Calculations on an In atom (bonded to 6 O; 3.54 Å from the defect) at interstitial H (charge -1; as H on metal; nearest metals Ga at 1.7 Å, Zn at 1.8 Å, Ga at 2.7 Å, Ga at 3.1 Å and In at 3.2 Å) in non-crystalline In–Ga–Zn oxide with [In]:[Ga]:[Zn] = 2:3:1 with HSE06 on r2SCAN geometries (remark: such values missed their lab check, which had only other elements; a learned potential made the glass; usually not the lowest form at this charge) yield an indium-115 quadrupolar coupling C_Q of -246 MHz.
With RPBE, we obtain for a single Co atom adsorbed on Pt(100) (remark: the same calculation in r2SCAN+rVV10 missed its lab check on metal adatoms) an E$_{ad}$, free-atom reference (negative for exothermic adsorption) of -4.197 eV.